Computed values

4H-SiC slab with SiO2-covered polar surfaces, Si atom (bonded to 4 C at 1.84 to 1.88 Å; bonded to the added C; 5.8 Å into the 4H-SiC from the interface at the Si face (0001) of 4H-SiC) at interstitial C (charge +1; spin moment 1 μB; 6.8 Å into the 4H-SiC from the interface at the Si face (0001) of 4H-SiC) in a stack by PBEsol ΔSCF on HSE06 geometries (remark: atoms' shifts narrowly missed their lab check; one small model of the interface; the mean of any spin-split line; the frozen core made Si's shifts 12% too large in test molecules) -> ΔEB(Si 2p) relative to the mean EB inside the 4H-SiC without the defect 0.42 eV